Calculated properties

Task: estimate the r2SCAN with HSE06 band edges result for a Mg atom occupying a Cu lattice site in AlCu₂BSe₄ (space group I4̄, #82) (site 2c at 0 0.5 0.25).
Answer: full width at half maximum of the emission band at 300 K for hole capture at charge -1 0.35 eV